DFT results

gaseous Ag(Me-amd), Me-amd: N,N'-dimethylacetamidinato; PBE0-D3(BJ); shortest centre–ligand Ag–N bond length 2.251 Å; longest center-to-ligand Ag-N distance 2.256 Å; IAO net atomic charge on the central silver atom 0.60 e; Bader partial charge on the Ag centre 0.55 e
gaseous Ag(guan), guan: N,N'-diisopropyl-2-dimethylamidoguanidinato; PBE0-D3(BJ); shortest centre–ligand Ag–N bond length 2.247 Å; longest center-to-ligand Ag-N distance 2.255 Å; IAO net atomic charge on the central silver atom 0.62 e; Bader partial charge on the Ag centre 0.54 e